Calculated properties

compound  case  method  remark  result
gas-phase reaction RuO4 + Si(OOH)(OSiH3)3 → RuO3(OOSi(OSiH3)3)(OH)  second reactant: a molecular model of a hydroperoxide; surface modeled: silica  PBE0-D3(BJ)//ωB97X-D3(BJ)  not checked against measurements  activation enthalpy at 298 K (from separated reactants, singlet path) 85.0 kJ/mol
gas-phase ligand exchange between SiH2I2 and Al(CH3)3 to form SiH2ICH3 and Al(CH3)2I  -  r2SCAN-D4//ωB97X-D3(BJ)  not checked against measurements  activation enthalpy at 298 K (from separated reactants, singlet path) 61.2 kJ/mol
gas-phase reaction BiMe3 + H2O → BiMe2(OH) + CH4  -  CCSD(T)//PBE0-D3(BJ)  not checked against measurements; the barrier from the reactants' complex may be much higher  activation enthalpy at 298 K (one step, from separated reactants) 162.6 kJ/mol
gas-phase oxidative addition Ir(C2H4)Cp + CH3OH → IrH(C2H4)(CH3O)Cp  -  ωB97M-V//ωB97X-D3(BJ)  this method missed its lab check on activation energies  activation enthalpy at 298 K (from separated reactants, singlet path) -9.1 kJ/mol
gas-phase reaction SiFI3 → SiFI + I2  -  RPBE//PBE0-D3(BJ)  the same calculation in ωB97M-V missed its lab check on main-group barriers  activation enthalpy at 298 K (one step) 263.0 kJ/mol
gas-phase reaction SnH3(OiPr) → SnH3(OH) + propene  -  r2SCAN-D4//PBE0-D3(BJ)  not checked against measurements  activation enthalpy at 298 K (one step) 229.7 kJ/mol
gas-phase addition reaction of MoO2F2 with BCl3 giving MoO(BCl2O)ClF2  -  CCSD(T)//ωB97X-D3(BJ)  not checked against measurements; a lower saddle may exist; its basis overbinds saddles with such heavy atoms, so the barrier is probably too low  activation enthalpy at 298 K (from separated reactants, singlet path) 14.8 kJ/mol
abstraction reaction SiCl4 + SiH3 → SiCl3 + SiH3Cl in the gas phase  -  ωB97M-V//ωB97X-D3(BJ)  this method missed its lab check on activation energies  activation enthalpy at 298 K (from separated reactants, doublet path) 70.9 kJ/mol
gas-phase reaction MoH2Cp2 + cyclo[OSiH2OSiH2OSiH2OSiH2] → MoH(OSiH2OSiH2OSiH2OSiH3)Cp2  second reactant: a molecular model of a siloxane ring of four Si; surface modeled: silica  PBE0-D3(BJ)//ωB97X-D3(BJ)  not checked against measurements; part of the path wasn't followed, so the barrier may be higher  activation enthalpy at 298 K (from separated reactants, singlet path) 184.6 kJ/mol
gas-phase reaction Te(OMe)2 + H2O → Te(OH)(OMe) + MeOH  -  CCSD(T)//PBE0-D3(BJ)  not checked against measurements; the barrier from the reactants' complex may be much higher  activation enthalpy at 298 K (one step, from separated reactants) 54.9 kJ/mol
the gas-phase reaction CH3CHNH → CH3CN + H2  -  r2SCAN-D4//PBE0-D3(BJ)  the same calculation in ωB97M-V missed its lab check on main-group barriers  activation enthalpy at 298 K (one step) 366.2 kJ/mol
gas-phase reaction Ti(NHtBu)(NMe2)3 → Ti(NH2)(NMe2)3 + Me2C=CH2  -  ωB97M(2)//PBE0-D3(BJ)  not checked against measurements  activation enthalpy at 298 K (one step) 285.3 kJ/mol